First-principles data

amorphous InGaZnO_x (In/Ga/Zn molar ratio 1/3/2), O atom (bonded to 2 In and 1 Ga; 3.18 Å from the defect) at interstitial H (charge +1; as a hydroxyl; nearest metals Zn at 2.5 Å, In at 2.5 Å, Ga at 2.5 Å, Zn at 2.6 Å and In at 2.7 Å)
functional: LAK on r²SCAN geometries
remark: such values missed their lab check; a learned potential made the glass
nuclear quadrupole coupling constant C_Q of ¹⁷O: 3.56 MHz

amorphous InGaZnO4 (a-InGaZnO4), O atom (bonded to 1 In and 2 Zn; 2.53 Å from the defect) at interstitial H (charge -1; as a hydroxyl; nearest metals Zn at 2.4 Å, Ga at 2.6 Å, In at 2.6 Å, In at 2.9 Å and Zn at 3.2 Å)
functional: HSE06 on r²SCAN geometries
remark: such values missed their lab check; a learned potential made the glass; it may ionize in a larger cell; metals trap two of the electrons, and in HSE06 such forms are almost never as stable as charge +1; includes a lasting rearrangement of the glass
nuclear quadrupole coupling constant C_Q of ¹⁷O: 5.66 MHz

amorphous InGaZnO_x (In/Ga/Zn molar ratio 2/2/1), O atom (bonded to 1 In, 1 Ga and 1 Zn at 1.82 to 2.24 Å), defect-free, quenched sample 1
functional: LAK on r²SCAN geometries
remark: such values missed their lab check; a learned potential made the glass
nuclear quadrupole coupling constant C_Q of ¹⁷O: 6.06 MHz

amorphous InGaZnO_x (In/Ga/Zn molar ratio 4/1/1), O atom (bonded to 3 In and 1 Zn; 3.12 Å from the defect) at interstitial H (charge -1; as H on metal; nearest metals In at 1.8 Å, In at 2.0 Å, In at 2.9 Å, In at 3.0 Å and Ga at 3.0 Å)
functional: LAK on r²SCAN geometries
remark: such values missed their lab check; a learned potential made the glass; usually not the lowest form at this charge
nuclear quadrupole coupling constant C_Q of ¹⁷O: 2.59 MHz

amorphous indium-gallium oxide (3:1 In:Ga), O atom (bonded to 3 In; 2.81 Å from the defect) at interstitial H (charge +1; as a hydroxyl; nearest metals In at 2.5 Å, In at 2.7 Å, In at 2.7 Å, In at 2.9 Å and In at 3.0 Å)
functional: LAK on r²SCAN geometries
remark: such values missed their lab check; a learned potential made the glass; includes a lasting rearrangement of the glass; the sign means little, as η is near 1
nuclear quadrupole coupling constant C_Q of ¹⁷O: -3.81 MHz

amorphous InGaZnO_x (In/Ga/Zn molar ratio 2/3/1), O atom (neighbours Ga at 1.79 Å (which has 4 O), Zn at 1.91 Å (4 O), In at 2.16 Å (4 O); 3.14 Å from the defect) at an O vacancy holding one H (charge -1; as H on metal; the missing O was bonded to 1 In and 2 Ga; nearest metals Ga at 1.8 Å, Ga at 1.8 Å, In at 2.1 Å, Ga at 3.6 Å and Ga at 3.6 Å)
functional: r2SCAN
remark: such values missed their lab check; a learned potential made the glass; it may ionize in a larger cell; metals trap two of the electrons, and in HSE06 such forms are almost never as stable as charge +1
nuclear quadrupole coupling constant C_Q of ¹⁷O: -3.86 MHz
asymmetry parameter η of the electric field gradient tensor: 0.34

amorphous In-Ga-Zn oxide (In:Ga:Zn = 3:1:2), O atom (bonded to 2 In and 1 Zn; to 3 In and 1 Zn without the defect; 3.16 Å from the defect) at interstitial H (charge -1; as a hydroxyl; nearest metals Zn at 2.5 Å, Ga at 2.6 Å, Zn at 2.6 Å, Zn at 2.6 Å and In at 2.7 Å)
functional: r2SCAN
remark: such values missed their lab check; a learned potential made the glass; it may ionize in a larger cell; metals trap two of the electrons, and in HSE06 such forms are almost never as stable as charge +1; includes a lasting rearrangement of the glass
nuclear quadrupole coupling constant C_Q of ¹⁷O: 5.75 MHz
asymmetry parameter η of the electric field gradient tensor: 0.16

amorphous indium-zinc oxide (2:1 In:Zn), O atom (bonded to 4 In; 3.58 Å from the defect) at an O vacancy holding one H (charge +1; as H on metal; the missing O was bonded to 3 In; nearest metals In at 2.0 Å, In at 2.1 Å, In at 2.8 Å, In at 3.3 Å and In at 3.7 Å)
functional: HSE06 on r²SCAN geometries
remark: such values missed their lab check; a learned potential made the glass
nuclear quadrupole coupling constant C_Q of ¹⁷O: -2.61 MHz

amorphous InGaZnO_x (In/Ga/Zn molar ratio 3/1/1), O atom (bonded to 3 In; to 3 In and 1 Zn without the defect; 3.04 Å from the defect) at interstitial H (charge -1; as a hydroxyl; nearest metals In at 2.6 Å, In at 2.6 Å, In at 3.2 Å, Ga at 3.3 Å and Zn at 3.7 Å)
functional: r2SCAN
remark: such values missed their lab check; a learned potential made the glass; metals trap two of the electrons, and in HSE06 such forms are almost never as stable as charge +1
nuclear quadrupole coupling constant C_Q of ¹⁷O: 4.41 MHz
asymmetry parameter η of the electric field gradient tensor: 0.82

amorphous InGaZnO_x (In/Ga/Zn molar ratio 1/1/2), O atom (bonded to 2 In and 1 Zn; 3.57 Å from the defect) at interstitial H (charge +1; as a hydroxyl; nearest metals In at 2.5 Å, In at 2.6 Å, Zn at 2.7 Å, In at 2.8 Å and Zn at 2.8 Å)
functional: HSE06 on r²SCAN geometries
remark: such values missed their lab check; a learned potential made the glass
nuclear quadrupole coupling constant C_Q of ¹⁷O: 6.40 MHz

amorphous In-Ga-Zn oxide (In:Ga:Zn = 1:2:1), O atom (bonded to 1 In, 1 Ga and 2 Zn; 2.73 Å from the defect) at an O vacancy holding one H (charge -1; as H on metal; the missing O was bonded to 1 In, 2 Ga and 1 Zn; nearest metals Ga at 1.8 Å, In at 2.0 Å, In at 2.2 Å, Zn at 2.5 Å and In at 3.2 Å)
functional: LAK on r²SCAN geometries
remark: such values missed their lab check; a learned potential made the glass; the structure isn't a minimum in HSE06; metals trap two of the electrons, and in HSE06 such forms are almost never as stable as charge +1
nuclear quadrupole coupling constant C_Q of ¹⁷O: -2.17 MHz

amorphous Ga2O3 (a-Ga2O3), O atom (bonded to 3 Ga at 1.87 to 1.93 Å) (the higher in coupling of 2 such), defect-free, quenched sample 4
functional: r²SCAN with semicore states
remark: such values missed their lab check; a learned potential made the glass
nuclear quadrupole coupling constant C_Q of ¹⁷O: 4.68 MHz

amorphous indium-zinc oxide (1:1 In:Zn), O atom (bonded to 1 In and 3 Zn; 2.42 Å from the defect) at interstitial H (charge +1; as a hydroxyl; nearest metals Zn at 2.3 Å, Zn at 2.5 Å, In at 2.6 Å, Zn at 2.9 Å and In at 2.9 Å)
functional: r2SCAN
remark: such values missed their lab check; a learned potential made the glass
nuclear quadrupole coupling constant C_Q of ¹⁷O: 1.21 MHz
asymmetry parameter η of the electric field gradient tensor: 0.07

amorphous indium-gallium oxide (1:1 In:Ga), O atom (bonded to 1 In and 3 Ga; 2.54 Å from the defect) at an O vacancy holding one H (charge -1; as H on metal; the missing O was bonded to 3 In and 1 Ga; nearest metals Ga at 1.7 Å, In at 1.8 Å, In at 2.5 Å, Ga at 3.6 Å and Ga at 3.7 Å)
functional: LAK on r²SCAN geometries
remark: such values missed their lab check; a learned potential made the glass; metals trap two of the electrons, and in HSE06 such forms are almost never as stable as charge +1
nuclear quadrupole coupling constant C_Q of ¹⁷O: -3.33 MHz

amorphous InGaZnO_x (In/Ga/Zn molar ratio 1/1/4), O atom (bonded to 1 Ga and 3 Zn; 3.96 Å from the defect) at an O vacancy holding one H (charge -1; as H on metal; the missing O was bonded to 1 In, 1 Ga and 2 Zn; nearest metals Zn at 1.6 Å, In at 1.6 Å, Zn at 2.1 Å, Zn at 2.4 Å and Ga at 2.9 Å)
functional: HSE06 on r²SCAN geometries
remark: such values missed their lab check; a learned potential made the glass; it may ionize in a larger cell; metals trap two of the electrons, and in HSE06 such forms are almost never as stable as charge +1
nuclear quadrupole coupling constant C_Q of ¹⁷O: -3.11 MHz

amorphous In2O3 (a-In2O3), O atom (bonded to 3 In; 3.81 Å from the defect) at an O vacancy holding one H (charge +1; as H on metal; the missing O was bonded to 4 In; nearest metals In at 2.0 Å, In at 2.5 Å, In at 2.6 Å, In at 3.0 Å and In at 3.7 Å)
functional: LAK on r²SCAN geometries
remark: such values missed their lab check; a learned potential made the glass
nuclear quadrupole coupling constant C_Q of ¹⁷O: 4.70 MHz

amorphous InGaZnO_x (In/Ga/Zn molar ratio 4/2/3), O atom (bonded to 2 In and 1 Zn; 3.24 Å from the defect) at interstitial H (charge -1; as H on metal; nearest metals Zn at 1.6 Å, Zn at 2.0 Å, Ga at 2.5 Å, In at 3.2 Å and In at 3.2 Å)
functional: HSE06 on r²SCAN geometries
remark: such values missed their lab check; a learned potential made the glass; usually not the lowest form at this charge
nuclear quadrupole coupling constant C_Q of ¹⁷O: 5.97 MHz

amorphous InGaZnO_x (In/Ga/Zn molar ratio 2/1/1), O atom (bonded to 2 In and 2 Zn; 2.62 Å from the defect) at an O vacancy holding one H (charge +1; as H on metal; the missing O was bonded to 1 In, 1 Ga and 2 Zn; nearest metals In at 1.9 Å, Zn at 2.0 Å, Zn at 2.1 Å, Ga at 2.2 Å and Ga at 3.6 Å)
functional: LAK on r²SCAN geometries
remark: such values missed their lab check; a learned potential made the glass
nuclear quadrupole coupling constant C_Q of ¹⁷O: -2.19 MHz

amorphous InGaZnO_x (In/Ga/Zn molar ratio 1/3/6), O atom (bonded to 4 Zn; 3.01 Å from the defect) at an O vacancy holding one H (charge -1; as H on metal; the missing O was bonded to 1 In, 1 Ga and 2 Zn; nearest metals Ga at 1.9 Å, Zn at 2.0 Å, Zn at 2.3 Å, In at 2.9 Å and Zn at 3.5 Å)
functional: r2SCAN
remark: such values missed their lab check; a learned potential made the glass; it may ionize in a larger cell; metals trap two of the electrons, and in HSE06 such forms are almost never as stable as charge +1
nuclear quadrupole coupling constant C_Q of ¹⁷O: 1.08 MHz
asymmetry parameter η of the electric field gradient tensor: 0.81

amorphous InGaZnO_x (In/Ga/Zn molar ratio 2/1/2), O atom (bonded to 3 In and 1 Zn; 2.84 Å from the defect) at interstitial H (charge -1; as H on metal; nearest metals In at 1.8 Å, In at 2.0 Å, In at 3.0 Å, Ga at 3.0 Å and Zn at 3.2 Å)
functional: r2SCAN
remark: such values missed their lab check; a learned potential made the glass; usually not the lowest form at this charge
nuclear quadrupole coupling constant C_Q of ¹⁷O: 2.40 MHz
asymmetry parameter η of the electric field gradient tensor: 0.10